Calculated properties

When GeTiO3 in Pm-3m is calculated with GW (G₀W₀@PBE) (remark: doubtful: the step to a band edge, which was taken from another method's bands, may not hold here), the calculated band gap is 3.08 eV.